With DFT-r2SCAN, we obtain for ordered Sn1.5Ge0.5C (space group P6_3mc, #186) (remark: doubtful: it includes the strain energy of another functional's geometry) a ΔEf of 0.71 eV atom⁻¹. Calculations on SnGeSi2O8 (space group Pmmm) with DFT-PBEsol yield a ΔEf of -2.14 eV atom⁻¹. Calculations on the cadmium zinc gallium oxide CdZn2Ga2O6 (space group R3m, #160) with DFT-r2SCAN (remark: doubtful: it includes the strain energy of another functional's geometry) yield a ΔEf of -1.71 eV atom⁻¹. Calculations on the Mn-Ru-Pt-Ni compound MnRuPtNi5 (space group Immm, #71) with AM05 (remark: doubtful: it includes the strain energy of another functional's geometry) yield a ΔEf of 0.01 eV atom⁻¹.